We ran PET-OMAD-S (machine-learned potential) on AlCuCoTi in P4mm, tetragonal (+1% [100] uniaxial strain) and found that its volume is 12.6 Å³ per atom. When ScInSi2O7 in C2, monoclinic is calculated with PBEsol, the mean distance from the In site to its 6 nearest neighbours is 2.180 Å.